With hybrid DFT (HSE06), we obtain for hcp tin a calculated band-gap energy of 0.00 eV. In experiments on Sn (α (gray tin), Fd-3m), the band gap is 0.0 eV (zero-gap).
With GW (G0W0 from PBE), we obtain for GaAl$_3$As$_2$Sb$_2$ (Pm, monoclinic) a calculated band-gap energy of 1.29 eV.
Calculations on the (100) surface of CaMgP (I4/mmm) (10.2 Å film) with TASK yield a calculated band-gap energy of 0.00 eV.
Calculations on the (110) surface of Ti3W2Zn (P4/mmm) (6.7 Å film) with hybrid DFT (HSE06) yield a calculated band-gap energy of 0.00 eV.